First-principles data

With r2SCAN+SOC, we obtain for triclinic Sr$_4$ZrN$_4$ (#2) (remark: The undoped crystal's own electrons and holes change the coefficient by 10 μV/K or more up to 10¹⁸ per cm³ at 900 K, and the second set's often at heavier doping and lower temperature too. Those values hang on the gap, and on giving electrons and holes the same relaxation time. r2SCAN usually makes a gap too narrow. HSE06 gives these bands a gap of 1.76 eV) a σ/τ in the direction of maximum conductivity at zero doping and T = 600 K of 3.9e-05 ×10¹⁸ per Ω m s, an undoped electrical conductivity normalised by relaxation time τ (second principal axis, 600 K) of 3.2e-05 ×10¹⁸ per Ω m s and an electrical conductivity divided by relaxation time (undoped, third-best conducting axis, 600 K) of 2.5e-05 ×10¹⁸ per Ω m s.
Calculations on hexagonal CrFeAs (#189) with r2SCAN+SOC yield an orbital contribution to the Cr magnetic moment with spins oriented along the c axis of -0.005 μB, an orbital contribution to the Fe magnetic moment with spins oriented along the c axis of 0.050 μB, a Cr orbital magnetic moment (spin quantization axis along a) of -0.005 μB and a Fe orbital magnetic moment (spin quantization axis along a) of 0.066 μB.